According to scalar-relativistic r2SCAN, a neutral B atom interacting with a neutral Rb atom in vacuum (energy: CM frame, scattering: classical, potential: repulsive part, state: lowest found) (remark: not checked against measurements) has a momentum-transfer cross section (at 100 eV) of 2.55 Å², a momentum-transfer cross section (at 300 eV) of 1.35 Å², a momentum-transfer cross section (at 1000 eV) of 0.582 Å² and a momentum-transfer cross section (at 3000 eV) of 0.236 Å².
According to r2SCAN+rVV10, the removal of one surface atom as AlO(g) on NiAl (110) surface, bare before adsorption, with 4.3 × 10¹⁴ O atoms/cm² adsorbed (0.92 nm² supercell) (remark: not checked against measurements; an upper bound) has a removal energy (at the easiest site found, with any ligands taken from the surface) of 7.67 eV.